Q: What does ωB97M-V//ωB97X-D3(BJ) give for the gas-phase dissociative electron attachment e⁻ + AlMe2(NHtBu) → AlMe(NHtBu)⁻ + CH3 (remark: not checked against measurements)?
A: The 0 K thermochemical limit for the reaction is 2.62 eV.

Task: estimate the r2SCAN-D4//ωB97X-D3(BJ) result for the Si(OH)⁻ + Cl dissociation channel of electron attachment to an isolated SiCl(OH) molecule (remark: not checked against measurements).
Answer: 0 K thermochemical limit for the reaction 4.04 eV

Task: estimate the ωB97M-V//ωB97X-D3(BJ) result for the gas-phase ion-pair formation e⁻ + GaMe3(NMe3) → GaMe3⁻ + NMe3⁺ + e⁻ (remark: not checked against measurements).
Answer: 0 K thermochemical limit for the reaction 8.80 eV

Q: What does r2SCAN-D4//ωB97X-D3(BJ) give for the polar dissociation of an isolated Al(SiH3)3 molecule to Al(SiH3)2⁺ and SiH3⁻ by electron impact (remark: not checked against measurements)?
A: The 0 K thermochemical limit for the reaction is 7.91 eV.

Q: What does PBE0-D3(BJ)//ωB97X-D3(BJ) give for the gas-phase ion-pair formation e⁻ + PFBr → PBr⁺ + F⁻ + e⁻ (remark: not checked against measurements)?
A: The 0 K thermochemical limit for the reaction is 10.53 eV.

Task: estimate the r2SCAN-D4//ωB97X-D3(BJ) result for the gas-phase dissociative ionization e⁻ + GaH2Me → GaHMe⁺ + H + 2 e⁻ (remark: not checked against measurements).
Answer: 0 K thermochemical limit for the reaction 9.85 eV

Task: estimate the r2SCAN-D4//ωB97X-D3(BJ) result for the gas-phase ion-pair formation e⁻ + AsCl2(NEt2) → AsCl(NEt2)⁺ + Cl⁻ + e⁻ (remark: not checked against measurements).
Answer: 0 K thermochemical limit for the reaction 6.33 eV

Task: estimate the B2GP-PLYP-D3(BJ)//ωB97X-D3(BJ) result for the gas-phase ion-pair formation e⁻ + Bi(vinyl)3 → Bi(vinyl)2⁺ + C2H3⁻ + e⁻ (remark: not checked against measurements).
Answer: 0 K thermochemical limit for the reaction 8.72 eV

Task: estimate the ωB97M-V//ωB97X-D3(BJ) result for the gas-phase dissociative electron attachment e⁻ + InH2(NH2) → InH(NH2) + H⁻ (remark: not checked against measurements).
Answer: 0 K thermochemical limit for the reaction 2.33 eV

Task: estimate the CCSD(T)//ωB97X-D3(BJ) result for the GaH2⁺ + AsH3 + 2e⁻ channel in electron ionization of gas-phase GaH2(AsH3) (remark: not checked against measurements).
Answer: 0 K thermochemical limit for the reaction 7.34 eV

Q: What does B2GP-PLYP-D3(BJ)//ωB97X-D3(BJ) give for the NCl⁻ + O dissociation channel of electron attachment to an isolated ClNO molecule (remark: not checked against measurements)?
A: The 0 K thermochemical limit for the reaction is 4.57 eV.

Task: estimate the B2GP-PLYP-D3(BJ)//ωB97X-D3(BJ) result for dissociative electron ionisation of an isolated CHCl molecule into CCl⁺, atomic hydrogen and 2 outgoing electrons (remark: this method's mean absolute error is over its lab check's limit; a ground state's spin is unsure).
Answer: 0 K thermochemical limit for the reaction 12.14 eV

Q: What does CCSD(T)//ωB97X-D3(BJ) give for the gas-phase dissociative ionization e⁻ + AlCl(NMe2) → Al(NMe2)⁺ + Cl + 2 e⁻ (remark: not checked against measurements)?
A: The 0 K thermochemical limit for the reaction is 11.20 eV.

Q: What does ωB97M-V//ωB97X-D3(BJ) give for dissociative electron ionisation of an isolated CCl3Br molecule into CCl2Br⁺, atomic chlorine and 2 outgoing electrons?
A: The 0 K thermochemical limit for the reaction is 10.84 eV.

Task: estimate the ωB97M-V//ωB97X-D3(BJ) result for dissociative electron ionisation of an isolated CrI molecule (products: Cr, I⁺, 2 e⁻) (remark: not checked against measurements; includes a large, rough spin-orbit shift).
Answer: 0 K thermochemical limit for the reaction 12.97 eV

Task: estimate the B2GP-PLYP-D3(BJ)//ωB97X-D3(BJ) result for the gas-phase dissociative ionization e⁻ + Ir(thd)(CO)2 → Ir(CO)2 + thd⁺ (rearranged) + 2 e⁻ (thd: 2,2,6,6-tetramethyl-3,5-heptanedionato) (remark: not checked against measurements).
Answer: 0 K thermochemical limit for the reaction 10.87 eV